DFT results

DFT-PBEsol run on MgCo6Ge6 in P6/mmm finished: E_f = -0.31 eV per atom
PET-OMat-S (machine-learned potential) run on orthorhombic PbSi₂C₃ in No. 44 finished: E_f = 0.38 eV per atom
rev-vdW-DF2 run on monoclinic NbWMoS₆ in No. 8, 2D form, 1-layer (remark: doubtful: it includes the strain energy of another functional's geometry) finished: E_f = -1.05 eV per atom
DFT-PBE run on monoclinic Au₃Al₂GaTe₆ in No. 8 (remark: doubtful: it includes the strain energy of another functional's geometry) finished: E_f = -0.20 eV per atom
MACE-MPA-0 (machine-learned potential) run on 2H-TaS₂ in No. 194, 2D form, 1-layer (remark: doubtful: it includes the strain energy of another functional's geometry) finished: E_f = -1.05 eV per atom
PET-MAD-S 1.6 (machine-learned potential) run on LiAsSe2 in C2/m finished: E_f = -0.63 eV per atom
DFT-PBE run on β-GaAlO₃ (remark: doubtful: it includes the strain energy of another functional's geometry) finished: E_f = -2.37 eV per atom
PET-OMat-S (machine-learned potential) run on tetragonal LiFeP in No. 129 finished: E_f = -0.67 eV per atom
PBE+D3(BJ) run on orthorhombic InAl₂PAs₂ in No. 44 (remark: doubtful: it includes the strain energy of another functional's geometry) finished: E_f = -0.36 eV per atom
r²SCAN+D3(BJ) run on WTe2 in Pmn21, sheet, 1 layer finished: E_f = -0.02 eV per atom
MACE-MPA-0 (machine-learned potential) run on monoclinic Cs₂Mg₂Br₃I₃ in No. 6 finished: E_f = -1.62 eV per atom
SevenNet-l3i5+D3(BJ) (machine-learned potential) run on Zr3Si3N8 in R3 finished: E_f = -1.22 eV per atom
DFT (LDA) run on InAl3O6 in R3 (remark: doubtful: it includes the strain energy of another functional's geometry) finished: E_f = -2.94 eV per atom
SevenNet-l3i5 (machine-learned potential) run on monoclinic SnGeSi₄O₁₂ in No. 5 finished: E_f = -2.33 eV per atom
rVV10 run on rhombohedral Ga₂TeSe in No. 160 finished: E_f = -0.42 eV per atom
SevenNet-l3i5 (machine-learned potential) run on triclinic CoNiCd₂Sb₈ in No. 2 finished: E_f = -0.07 eV per atom
r²SCAN+D3(BJ) run on BiSbSe3 in R3m (remark: doubtful: it includes the strain energy of another functional's geometry) finished: E_f = -0.35 eV per atom
PBE+D3 run on rhombohedral GaS in No. 166 (remark: doubtful: it includes the strain energy of another functional's geometry) finished: E_f = -0.73 eV per atom; vs measured: GaS (P63/mmc): formation enthalpy = -194.1 kJ/mol (298 K)
DFT-PBEsol run on monoclinic BaZrAl₄Ge₄ in No. 10 (remark: doubtful: it includes the strain energy of another functional's geometry) finished: E_f = -0.28 eV per atom
DFT (LDA) run on monoclinic WMoSe₄ in No. 12 (remark: doubtful: it includes the strain energy of another functional's geometry) finished: E_f = -0.61 eV per atom
DFT (LDA) run on LiScO2 in P41212 (remark: doubtful: it includes the strain energy of another functional's geometry) finished: E_f = -3.14 eV per atom
DFT-PBEsol run on tetragonal Ag₂TlInI₄ in No. 97 finished: E_f = -0.50 eV per atom
r²SCAN+rVV10 run on m-ZrO₂ (remark: doubtful: it includes the strain energy of another functional's geometry) finished: E_f = -3.86 eV per atom; vs measured: formation enthalpy = -261.5 kcal/mol (monoclinic, 298 K)
SevenNet-l3i5 (machine-learned potential) run on SOD-MgO finished: E_f = -2.57 eV per atom; vs measured: MgO (periclase, Fm-3m): formation enthalpy = -601.7 kJ/mol, or -3.1181 eV/atom (298 K, coarse crystals)